DD-r2SCANH with spin-orbit coupling predicts that monoclinic Zr(TeO3)2 in P2_1/c has a DD-r²SCANH E_g(min. direct) − E_g(fundamental) of 0.00 eV.
DD-r2SCANH with spin-orbit coupling gives orthorhombic K2NaSbSeS3 in Pnma a DD-r²SCANH E_g(min. direct) − E_g(fundamental) of 0.00 eV.
DD-r2SCANH with spin-orbit coupling gives rhombohedral YAgO2 in R-3m a DD-r²SCANH E_g(min. direct) − E_g(fundamental) of 0.53 eV.
DD-r2SCANH with spin-orbit coupling predicts that triclinic Cs3Al3OSe4S in P-1 has a DD-r²SCANH E_g(min. direct) − E_g(fundamental) of 0.00 eV.